Computed values

compound	space group	case	theory	remark	result
orthorhombic Al₄PtRu₃	Pmmm	zinc replacing aluminum (Zn_Al) (next to 6 Al and 8 Ru), 1 in 16	r2SCAN meta-GGA	-	lattice constant a 3.040 Å; lattice constant b 4.201 Å; lattice constant c 8.419 Å; mean distance from the doped site to its 14 nearest neighbours 2.764 Å; change in volume per atom 0.067 %
orthorhombic Cd₂GeAs₄	Pnma	copper replacing germanium (Cu_Ge), 1 in 4	r2SCAN meta-GGA	-	lattice constant a 7.284 Å; lattice constant b 7.466 Å; lattice constant c 12.64 Å; mean distance from the doped site to its 4 nearest neighbours 2.385 Å; change in volume per atom -1.009 %
orthorhombic BiAuRb₂	Cmcm	barium replacing rubidium (Ba_Rb), 1 in 16	r2SCAN meta-GGA	-	lattice constant a 11.20 Å; lattice constant b 7.996 Å; lattice constant c 7.164 Å; mean distance from the doped site to its 15 nearest neighbours 4.114 Å; change in volume per atom 0.309 %
tetragonal hafnium disulphide	I4₁/amd	-	GGA-PBEsol	-	lattice constant a 7.229 Å; lattice constant c 10.20 Å
cubic AuMn₃N	Pm3̄m	arsenic replacing nitrogen (As_N), 1 in 8	r2SCAN meta-GGA	not the ground state	lattice constant a 4.087 Å; mean distance from the doped site to its 6 nearest neighbours 2.226 Å; change in volume per atom 5.166 %
triclinic Cu₄Pt₅	P1	-	r2SCAN meta-GGA	-	lattice constant a 4.672 Å; lattice constant b 4.672 Å; lattice constant c 5.991 Å
rhombohedral Al₂Ga₂N₃P	R3m	scandium replacing aluminum (Sc_Al) (3-fold site), 1 in 8	r2SCAN meta-GGA	-	lattice constant a 3.301 Å; lattice constant c 33.26 Å; mean distance from the doped site to its 3 nearest neighbours 2.108 Å; change in volume per atom 1.889 %
tetragonal AlIr₄	I4/m	-	r2SCAN meta-GGA	-	lattice constant a 6.042 Å; lattice constant c 3.861 Å; density 18.75 g/cm³; mean distance to the nearest neighbour 2.670 Å; shortest distance between two atoms 2.668 Å